DFT results

α-quartz SiO₂ in P3₂21, no. 154, chromium substitutional on silicon, charge -2, spin 2, about C2 symmetry, nucleus: Cr with 4 O at 1.97 to 1.98 Å, part of the defect and with the most spin
functional: HSE06
remark: transition-metal guests' couplings missed their lab check; the orbital term is left out, and may be large
principal ⁵³Cr hyperfine value (smallest in size): 11.6 MHz
principal ⁵³Cr hyperfine value (middle in size): 26.5 MHz
principal ⁵³Cr hyperfine value (largest in size): 26.6 MHz
core-polarization part of the isotropic ⁵³Cr hyperfine coupling: 50.9 MHz

aqueous cleavage of the Sn-O bond of Sn(OH)3-OGa(OH)2(H2O) (a cluster model of an oxide of In, Ga, Zn or Sn, such as IGZO or ITO) by OH⁻, hydrolysis reaction, 3 additional explicit waters, etchant concentration 1 mol/L
functional: r²SCAN-D4/SMD//B3LYP-D4
remark: this method missed its lab check; the change with temperature is unreliable; the metal has fewer neighbors than in many solids, so may react far more easily than its film; the metal may hold too few waters; ωB97M-V's barriers on metals are below measured ones; forms with a further bridge, which can be much lower, were left out
log10 of the Eyring rate per bond in s⁻¹ (80 °C, 1 mol/L of etchant): 5.9

NiCl₂(101̄4) surface, reaction Ni(Me2amd)* + Cl* + H(Me2amd)(g) → Ni(Me2amd)2* + HCl(g) (Me2amd = N,N'-dimethylacetamidinate) at a top Ni atom (originally bonded to 5 Cl), 1.44 nm² surface cell
functional: RPBE//r²SCAN+rVV10
remark: not checked against measurements; its electronic state is in doubt
reaction energy of the ligand's uptake: 1.20 eV

an N dangling bond (backed by two Si and one Al) near the interface of Si3N4 on the polar faces of Al0.25Ga0.75N, 1.2 Å into the amorphous Si3N4 from interface 1, the metal face, (0001), of Al0.25Ga0.75N against Si3N4, total charge +1, reaction: N-H + H on an anion → bare N + H2
functional: HSE06
remark: one path at one site in one model; an end point may not be fully relaxed; the end is hardly a minimum; more than one step, with one saddle converged; a lower spin state wasn't relaxed; not checked against measurements
reverse barrier: 0.03 eV

single gas-phase pair of neutral Mg and Al atoms, lowest unrestricted SCF solution located
functional: scalar-relativistic r²SCAN
expectation value of S² (0.8 Å apart): 3.75
expectation value of S² (0.9 Å apart): 3.75
expectation value of S² (1 Å apart): 3.75
expectation value of S² (1.1 Å apart): 3.75
expectation value of S² (1.2 Å apart): 3.75
expectation value of S² (1.3 Å apart): 3.75

Mo(110) with 3.6 Cl/nm² on the terrace, etch step *MoOCl2 + *Cl → MoOCl3(g) (the Mo is an adatom, and takes Cl from the terrace), 1.12 nm² surface cell
functional: r²SCAN+rVV10
remark: not checked against measurements; a higher saddle may lie on the way; the saddle may be that of another motion
activation barrier: 0.74 eV

Co on Mo's site in free-standing monolayer 2H-MoS2
functional: r²SCAN+rVV10
remark: such values missed their lab check
transition level above valence band (0/-1): 1.26 eV
transition level below conduction band (0/-1): 0.50 eV
transition level relative to the vacuum level (0/-1): -4.90 eV
transition level above valence band (-1/-2): 2.12 eV
transition level below conduction band (-1/-2): -0.35 eV
transition level relative to the vacuum level (-1/-2): -4.04 eV

In₂O₃ in the amorphous phase, In atom (bonded to 4 O; 3.92 Å from the defect) at interstitial H (charge +1; as a hydroxyl; nearest metals In at 2.7 Å, In at 2.7 Å, In at 2.7 Å, In at 2.8 Å and In at 2.9 Å)
functional: LAK on r²SCAN geometries
remark: such values missed their lab check, which had only other elements; a learned potential made the glass
quadrupole coupling C_Q of ¹¹⁵In: 96 MHz

WSi₂ in I4/mmm, no. 139, C11b-type structure, tensile axis [101], uniaxial stress state
functional: PBEsol
remark: past the first instability in r2SCAN
true tensile stress (at 12.5% tensile strain): 36.4 GPa
true tensile stress (at 15% tensile strain): 37.4 GPa
true tensile stress (at 17.5% tensile strain): 36.5 GPa

gas-phase reaction Zr(OMe)4(NH3) → Zr(OMe)4 + NH3
functional: ωB97M(2)//PBE0-D3(BJ)
remark: not checked against measurements
bond dissociation enthalpy at 298 K: 52.7 kJ/mol

pristine Ru(0001), reaction HfCpCl3 → C5H4Cl3Hf* + H* (by C-H scission; HfCpCl3 = trichloro(cyclopentadienyl)hafnium), 1.01 nm² supercell, gas pressure 10 Pa
functional: transition-state theory on rev-vdW-DF2//r²SCAN+rVV10
remark: this method missed its lab check on sticking probabilities
log10 of the reverse rate constant in s⁻¹ (250 °C): 7.2
log10 of the reaction probability per collision (250 °C): 0.0

substitutional nitrogen impurity (N_O) in an amorphous oxide of In and Ga in the atomic ratio 2:1, charge +1, as N bonded to an O, with O bonded to In at 2.23 Å, In at 2.30 Å, and N bonded to Ga at 1.89 Å, Ga at 1.93 Å, Ga at 2.29 Å
functional: r2SCAN
remark: a learned potential made the glass
O-N bond length: 1.529 Å
highest harmonic wavenumber of the defect's atoms, with the host held: 768 cm-1
Bader charge of that O: -0.89 e
Bader charge of that N: -0.97 e

gaseous FeCl, name: iron monochloride
functional: PBE0-D3(BJ)//ωB97X-D3(BJ)
remark: not checked against measurements; a ground state's spin is unsure
vertical ionization energy: 8.11 eV
adiabatic ionization energy: 7.97 eV
vertical electron affinity: 1.49 eV
adiabatic electron affinity: 1.52 eV

freestanding HfO₂ membrane with (1̄01) faces and 8 cation layers, derived from the monoclinic P21/c polymorph, after adsorption of 1 H₂O per 35 Å² on each of the two surfaces
functional: r²SCAN+rVV10
remark: not checked against measurements
effective coordination number in cation layer 1 (counted from the surface, mean of both faces): 5.8
effective coordination number in cation layer 2 (counted from the surface, mean of both faces): 6.7
effective coordination number in cation layer 3 (counted from the surface, mean of both faces): 6.7
effective coordination number in cation layer 4 (counted from the surface, mean of both faces): 6.8

ScF3(100) at its fivefold site, reaction Sc(Me2amd)* + 2 F* → Sc vacancy + ScF2(Me2amd)(g) (Me2amd = N,N'-dimethylacetamidinate) at a top Sc atom (originally bonded to 5 F), 1.62 nm² cell
functional: rev-vdW-DF2//r²SCAN+rVV10
remark: not checked against measurements; the vacancy's form may be peculiar to r2SCAN+rVV10
desorption energy of the etch product: 5.06 eV

ZrSi2 in Cmcm
functional: rev-vdW-DF2
remark: not checked against measurements
harmonic free energy of formation at 200 °C: -0.647 eV/atom
harmonic free energy of formation at 300 °C: -0.644 eV/atom
harmonic free energy of formation at 400 °C: -0.642 eV/atom

zircon-type ZrSiO₄, complex of an interstitial hydrogen atom and an interstitial hydrogen atom, charge 0, atom: O with 1 Si at 1.63 Å and 2 Zr at 2.16 to 2.25 Å, 2.2 Å from the defect
functional: r2SCAN
Bader charge of O (ground state): -1.48 e
change in the Bader charge of O (from the perfect crystal): 0.00 e

zinc-blende Ge₀.₅Si₀.₅ in F4̄3m, no. 216, tantalum substitutional on germanium, ordered approximant, q = -1 defect with 2 unpaired e⁻
functional: PBEsol
remark: from a small supercell, whose images affect the defect strongly
on-site force constant of Ta (in any direction): 15.3 eV/Å²

zinc-blende GaAs in F-43m, Ti on Ga's site, charge +1, no free-carrier scattering, 1e20 defects/cm³
functional: r²SCAN + T-matrix and Boltzmann transport
remark: this method missed its lab check on dopants that give free carriers; the defect's scattering is probably a little low
lattice thermal conductivity at 300 K (free paths limited by boundaries to 20 nm): 5.85 W/(m K)
lattice thermal conductivity at 300 K (free paths limited by boundaries to 100 nm): 11.7 W/(m K)
lattice thermal conductivity at 300 K (free paths limited by boundaries to 1000 nm): 20.1 W/(m K)

Si monovacancy near the interface between Si₃N₄ and Si(001), site with 4 bonded Si neighbours, 5.5 Å into Si from interface 2
functional: HSE06
remark: one site in one model
net spin moment (charge state 0): 0.00 μB
shortest distance across the vacancy, Si-Si (charge state 0): 2.65 Å

3-atom Mo cluster on bare β-Si₃N₄(0001), prior to any reaction with the substrate
functional: PBEsol
remark: the same calculation in r2SCAN+rVV10 missed its lab check; the surface is metastable, as it has a lower form
energy of the heaped or upright form less the flat-lying form: 0.38 eV

zinc-blende ZnS in F-43m, vacancy of S, in its lowest form at each charge
functional: HSE06
remark: not checked against measurements
transition level above valence band (0/-1): 3.15 eV
pressure coefficient of the transition level's height above the valence band (0/-1): -30 meV/GPa
pressure coefficient of the transition level's depth below the conduction band (0/-1): 93 meV/GPa

Si₂N₂O in Cmc2₁, no. 36, complex of a phosphorus substitutional on silicon and an interstitial hydrogen atom, charge -2, C1 symmetry, local vibrational mode: the highest of 2, mainly a stretch of N-H
functional: r2SCAN
remark: may depend on the cell's size and k-points; rough, as the stretch pulls hard on its neighbours
isotope shift of the harmonic wavenumber (D in place of the defect's H): -665.2 cm-1
harmonic H/D wavenumber ratio (D in place of the defect's H): 1.352
isotope shift of the harmonic wavenumber (¹⁵N in place of ¹⁴N at an N 1.07 Å from the defect's H): -7.0 cm-1

shorted MIM structure with TiC(001) plates and a (001)-oriented P4mm BaTiO₃ insulator, 16 cation planes thick, ending in TiO2 below and BaO above, rock-salt TiC strained to fit the film, abrupt single-domain model, polarized toward the top interface
functional: RPBE on r²SCAN+rVV10 geometries
remark: not checked against measurements; the electrode is strained by up to 8.2%; a band edge may be pinned at the Fermi level
out-of-plane electric field in the film (negative if it opposes the polarization): -1.4 MV/cm